TiMoS2Se2 (P3m1); PBE+D3(BJ); E$_{f}$ -0.98 eV atom⁻¹
ordered Zr$_{0.25}$Ti$_{0.75}$Si (Cmc2$_{1}$), -3% (100) biaxial strain; r2SCAN; lattice parameter a 7.511 Å; b-axis length 9.862 Å; c 6.455 Å; density ρ 4.823 g cm⁻³; mean nearest-neighbour (NN) spacing 2.469 Å; shortest bond length from Zr to its first coordination sphere 2.588 Å
MoTaS$_{2}$Se$_{2}$ (P3m1), +1.5% (0001) biaxial strain; rev-vdW-DF2; strain energy 6.474 meV atom⁻¹; average in-plane stress (σ$_{xx}$ + σ$_{yy}$)/2 (tensile > 0) 3.381 GPa
HfTa$_{5}$C$_{6}$ (P-3m1); PET-MAD-S 1.6 (machine-learned potential); bulk modulus 252 GPa
NbTaLi$_{2}$O$_{6}$ (Amm2); AM05; calculated band gap 3.37 eV
ScIn2BN4 (P3m1); r²SCAN+SOC; E$_{f}$ -0.39 eV atom⁻¹
Sn$_{2}$Ag$_{3}$Cu$_{3}$ (Pm); PBE (remark: doubtful); density of states within about 0.2 eV of the Fermi energy 0.373 states/eV per atom
ZrHf$_{3}$C$_{2}$N$_{2}$ (Pm), -0.5% axial strain in the [001] direction; vdW-DF-cx; density of states within about 0.2 eV of the Fermi energy 0.244 states/eV per atom
ordered Hf$_{0.5}$Ti$_{0.5}$Ge (P2$_{1}$/m), fixed HfTiSi$_{2}$ cell; PBEsol; density of states at the Fermi level 0.184 states/eV per atom
RuFe2Pd (P4/mmm), -2.4% biaxial strain in the (001) plane, other dimensions held; PBE (remark: doubtful); density of states within about 0.4 eV of the Fermi energy 1.246 states/eV per atom; largest single-site spin moment (m$_{max}$) 2.862 μ_B; strain energy 20.57 meV atom⁻¹; average in-plane stress (σ$_{xx}$ + σ$_{yy}$)/2 (tensile > 0) -10.20 GPa
C$_{3}$Si (P-4m2), +2% (001) biaxial strain, out-of-plane dimension fixed; GW (G0W0 from PBE); calculated min. direct gap 2.683 eV
NaCl-type silver monochloride, +1% (001) biaxial strain; PBE; direction-averaged hole mass m$_{h}$ (harmonic mean) 0.728 mₑ; strain energy 0.396 meV atom⁻¹; average in-plane stress (σ$_{xx}$ + σ$_{yy}$)/2 (tensile > 0) 0.332 GPa